{"formula": "InCrSbF6", "sg": "P1", "xc": "r2SCAN+U+rVV10", "formation enthalpy [eV/atom]": -2.35}
{"formula": "BaCaZr2O6", "sg": "Imm2", "xc": "r2SCAN", "formation enthalpy [eV/atom]": -3.55}